First-principles data

## Ni₂HfCa [P4/mmm, #123]
r2SCAN results
mean Bader charge on calcium atoms: 1.26 e
mean Bader charge on hafnium atoms: 1.43 e
mean Bader charge on nickel atoms: -1.35 e